DFT results

Task: estimate the PBEsol+D3 result for the (110) surface of In2AsBi (I-42d) (6.9 Å film) (remark: doubtful: it includes the strain energy of another functional's geometry).
Answer: surface energy γ 0.59 J/m²

Q: What does DFT-PBEsol give for CsAg3Se2 (1 0 0) (C2/m, no. 12) (22.8 Å film)?
A: The surface energy γ is 0.46 J/m².

Q: What does DFT (r2SCAN) give for PtNi3 (10-10) (R-3m, no. 166) (4.5 Å film)?
A: The surface energy γ is 2.11 J/m².

Q: What does r2SCAN+SOC give for RbAgHgTe2 (1 0 0) (C2/m, no. 12) (20.6 Å film) (remark: doubtful: it includes the strain energy of another functional's geometry)?
A: The surface energy γ is 0.16 J/m².